First-principles data

compound	space group	system	functional	remark	result	lab value
TlSe-type TlInTe$_{2}$	-	(110)-oriented surface	r²SCAN	-	γ$_{surf}$ 0.2 J/m²	-
monoclinic Mn3Rh4PdAgIn3	#4	(001) facet, slab: large	learned potential, on a structure that it relaxed and DFT didn't	-	O adsorption energy from a machine-learned potential (geometry optimized with that potential, not DFT) 0.60 eV; adsorption energy of CO predicted by a machine-learned interatomic potential on its own optimized structure, with no DFT optimization -0.81 eV; E$_{ads}$(O) − E$_{ads}$(CO) (ML potential energies and geometry, not DFT-relaxed) 1.41 eV	-
ThOF$_{2}$	P$\bar{3}$c1	-	r²SCAN+rVV10	-	K$_{0}$ 180 GPa	-
Ag$_{2}$Te	P2$_{1}$2$_{1}$2$_{1}$	-	HSE	-	calculated band gap E$_{g}$ 0.5 eV	Ag2Te (P21/c): band gap = 0.06 eV (bulk)
CoPd$_{7}$	I4/mmm	(112)-oriented surface	RPBE	-	γ$_{surf}$ 1.3 J/m²	-
MgAl$_{7}$Mo$_{8}$O$_{24}$	P1	-	r²SCAN+U	the magnetic order is undecided	net spin moment 0.0 Bohr magnetons per atom	-
Sc$_{6}$Zr$_{2}$Ta$_{2}$C$_{9}$	P$\bar{1}$	-	r²SCAN	-	net spin moment 0.0 Bohr magnetons per atom	-
BaSr$_{11}$Fe$_{8}$O$_{24}$	C2/m	-	r²SCAN	-	max. atomic moment 3.57 μB; μ_0M_s 0.00 T; E(lowest non-FM order) − E(FM) -257 meV per magnetic atom	-
MoSb$_{2}$Te	P$\bar{1}$	-	r²SCAN	-	net spin moment 0.0 Bohr magnetons per atom	-
ZnGaPS	R3m	-	r²SCAN+rVV10	-	particle flatness (Wulff model) 1.01; weighted surface energy γ̄ (Wulff shape) 0.87 J/m²; sphericity of the Wulff shape 0.91	-
NiCu$_{4}$Zn	C2	(001)-oriented surface	RPBE	on (001), nearest to Ni	E$_{a}$(H$_{2}$(g) dissociative adsorption, RPBE) 0.13 eV; activation barrier E$_{a}$ for H$_{2}$(ads) dissociation calculated with the RPBE functional 0.21 eV; H$_{2}$ dissociation TS energy (RPBE) 0.07 eV; dissociative chemisorption energy of H$_{2}$ with fragments on neighbouring sites at the RPBE level -0.24 eV	-
ThRu3	Cmcm	-	GGA-PBEsol	-	K$_{0}$ 173 GPa	-
Rb$_{2}$V(PO$_{4}$)$_{2}$	P$\bar{1}$	-	r²SCAN+U	the magnetic order is undecided	max. atomic moment 0.83 μB; μ_0M_s 0.06 T; E(lowest non-FM order) − E(FM) 0.0 meV per magnetic atom	-
ScGa3O6	Pna21	-	r²SCAN	-	calculated band gap E$_{g}$ 3.9 eV	-
SrBi$_{2}$O$_{6}$	P$\bar{3}$1m	neutral O-site vacancy	r²SCAN+rVV10	-	ΔM$_{tot}$ per vacancy 0.00 μB	-
Tl2Ba2Cu3F12	Pn-3	-	r²SCAN	-	max. atomic moment 0.76 μB; μ_0M_s 0.12 T; E(lowest non-FM order) − E(FM) 8 meV per magnetic atom	-
ZnTiN$_{2}$	Cm	-	HSE	-	calculated minimum vertical gap between the valence and conduction bands 3.25 eV	-
Heusler Ru$_{2}$NbAl	-	(331)-oriented surface	r²SCAN	-	work function φ 4.4 eV	-
Si$_{2}$SeS$_{3}$	I4$_{1}$/acd	-	r²SCAN	-	D$_{calc}$ 2.56 g/cm^3; energy relative to the most stable decomposition products 11 meV/atom; cohesion energy 4.15 eV atom⁻¹	-
ErPt$_{2}$Ga	P6$_{3}$/mmc	(10$\bar{1}$2)-oriented surface	r²SCAN	-	γ$_{surf}$ 1.4 J/m²	-
wolframite-type InNbO$_{4}$	-	-	r²SCAN	-	D$_{calc}$ 6.22 g/cm^3; energy relative to the most stable decomposition products -54 meV/atom; cohesion energy 5.85 eV atom⁻¹	-
Cu$_{3}$Fe$_{3}$Ga$_{2}$Se$_{8}$	P$\bar{4}$	-	r²SCAN	-	shear modulus 23 GPa; Young's modulus 62 GPa	-
HfNbS$_{4}$	P2/m	-	r²SCAN+rVV10	-	exfoliation energy per unit area 21.7 meV/Å^2; E$_{exf}$ (no vdW term) 4.9 meV/Å^2	-
Cu$_{2}$GaBTe$_{4}$	I$\bar{4}$2m	-	r²SCAN+rVV10	-	K$_{0}$ 67 GPa	-